Simulation summary

Formula	Method	Remark	Minimum energy thermochemically required for the reaction at 0 K [eV]
gas-phase dissociative ionization e⁻ + SiCpMe3 → SiCpMe2⁺ + CH3 + 2 e⁻	CCSD(T)//ωB97X-D3(BJ)	not checked against measurements	9.49